DFT results

Within r2SCAN+rVV10//rev-vdW-DF2, SiHCl* → SiH* + Cl* on Rh(100) (remark: not checked against measurements) is found to have a ΔE of reaction with adsorbates at infinite separation of -1.45 eV.
Within r2SCAN+rVV10//rev-vdW-DF2, the reaction SiH4* + Br* → SiH3* + HBr* on Mo(321) precovered with 6.3 Br per nm² (1.11 nm² cell) (remark: not checked against measurements; the layer rearranges into a higher form than its reference, and a lower one may exist; an adsorbed state may be short-lived; it may split as it lands) is found to have a ΔE of reaction with adsorbates at infinite separation of 0.71 eV.